Computed values

r2SCAN+rVV10 on r2SCAN geometries gives an extra Ru atom in amorphous Si2N2O (charge +1, Fermi level at mid-gap, mean over cells' lowest sites) (remark: not checked against measurements; a learned potential made the glass; the guest binds to a flaw of the glass in some cells; the glass settled further in some cells) a solution energy relative to bulk Ru of 3.49 eV and a solution energy relative to a free Ru atom of -3.18 eV. r2SCAN+rVV10 predicts that one CH4 molecule in SiOCN glass (H atomic fraction 11%, model stoichiometry Si40O40N18C10H14) (at one cell's lowest site, centred 2.94 Å from the nearest atom of the undisturbed glass, closest contact H to H 2.45 Å) (remark: not checked against measurements; the glass is a bond-switching model) has a gas insertion energy E_ins (w.r.t. the free gas, negative for binding) of -0.35 eV and a solution-energy zero-point correction ΔE_ZPE of 0.03 eV.